crystal  symmetry  functional  calculated bandgap energy [eV]
YZrNbO6  Pban, no. 50  HSE06  5.28